rev-vdW-DF2//r²SCAN+rVV10 run on amorphous SiO2 with 4.1×10¹⁴ OH/cm², (1-ethyl-1,4-cyclohexadiene)(ethylbenzene)ruthenium adsorbed, 1.45 nm² supercell (remark: not checked against measurements; one patch of a glass that a learned potential made; the reference surface relaxed to a lower form; the slab has a lower form) finished: adsorption energy for molecular (undissociated) adsorption, negative if favorable = -1.13 eV
rev-vdW-DF2//r²SCAN+rVV10 run on bare ruthenium(0001), tetrakis(tert-butoxo)hafnium adsorbed on a full inhibitor layer of acetic acid (bound by AcOH → C2H3O2* + ½ H2; 7.6 per nm²), less one molecule per cell,, 1.57 nm² supercell (remark: not checked against measurements) finished: adsorption energy for molecular (undissociated) adsorption, negative if favorable = -0.61 eV
r²SCAN+rVV10 run on bare tungsten(110), methoxo(methyl)bis(methylcyclopentadienyl)hafnium adsorbed on a full inhibitor layer of butanal (bound by butanal → C4H7O* + ½ H2; 4.0 per nm²), 1.48 nm² supercell (remark: not checked against measurements) finished: adsorption energy for molecular (undissociated) adsorption, negative if favorable = -0.78 eV
HSE06-D3(BJ)//r²SCAN+rVV10 run on amorphous Si3N4 with 4.3 NH2 and 4.3 NH per nm², diethyl disulfide adsorbed, 1.16 nm² cell (remark: not checked against measurements; one patch of a glass that a learned potential made; the slab has a lower form) finished: adsorption energy for molecular (undissociated) adsorption, negative if favorable = -0.89 eV